DFT results

- Cl-covered Si(110), reaction AsH3(g) + Cl* → AsH2* + HCl(g) (exchange with a surface group; the two bonds swap partners) at a surface Si atom, 1.25 nm² cell: rev-vdW-DF2//r2SCAN+rVV10 (remark: not checked against measurements; includes the strain of a crowded layer) energy of adsorption of the unreacted species (exothermic taken as negative) -0.19 eV, net energy change from isolated reactants to isolated products 0.34 eV
- amorphous SiO2 with 4.1 OH per nm², etch step (*O)SiF3 + FNO(g) → *ONO + SiF4(g) (FNO breaking the last Si-O back bond; once the site has reacted with 2 HF), at the Si that starts bonded to F at 1.56, F at 1.57, F at 1.57 and O at 1.60 Å, whose 1.60 Å bond breaks, 1.45 nm² cell: HSE06-D3(BJ)//r2SCAN+rVV10 (remark: not checked against measurements; one patch of a glass that a learned potential made; one site of one small amorphous model; the surface is metastable, as it has a lower form) adsorption energy of the pre-reaction complex (negative if exothermic) -0.33 eV, net energy change from isolated reactants to isolated products 0.03 eV, energy of reaction from infinitely separated reactants to surface-bound products prior to desorption -0.03 eV, E$_{des}$ of the gaseous product 0.06 eV